First-principles data

compound & case & functional & remark & lower limit of log10 of the uptake rate on H-covered Ru over that on HfO2 (250 °C) & upper limit of log10 of the uptake rate on H-covered Ru over that on HfO2 (250 °C) \\
\hline
Ru(0001), with a full layer of H in fcc hollows versus amorphous HfO2 with 6.7 OH per nm² & initial uptake of MoO2Cl2 after the inhibitor (dimethylamino)trimethylsilane (100 Pa; a full layer wherever it stays), under 10 Pa of precursor & transition-state theory on optB88-vdW//r²SCAN+rVV10 (no better than guessing on published processes) & r2SCAN+rVV10 missed its lab check on sticking probabilities; first steps on ideal surfaces, not a film's selectivity; one patch of a glass that a learned potential made; the limits are for a further step that takes 1 s or no time; this approach missed its lab check on selectivity & -14.6 & -8.3 \\